Calculated properties

Within r²SCAN+rVV10, Cs$_{2}$BeHfTe$_{4}$ in Fddd is found to have a calculated least direct gap of 2.08 eV and a calculated band gap with spin-orbit coupling of 2.06 eV.